Computed values

PBEsol on r2SCAN+rVV10 geometries run on (111)-oriented rock-salt MgO/CaO superlattice, space group R-3m, 3 then 1 cation planes repeated, stress-free, pseudocubic axes c ≥ b ≥ a (remark: not checked against measurements) finished: mean Born effective charge of O along a = -2.10 e, mean Born effective charge of O along b = -2.10 e, mean Born effective charge of O along c = -2.10 e
DD-PBE0 on HSE06 geometries run on baddeleyite-type hafnia, La_Hf-Nb_Hf complex, charge +1, spin 1/2, about C1 symmetry, nucleus: Nb with 7 O at 1.87 to 2.27 Å, part of the defect, 4.62 Å from the atom with the most spin (remark: not checked against measurements; the sign means little, as η is near 1) finished: quadrupole coupling eQVzz/h of ⁹³Nb = 73.4 MHz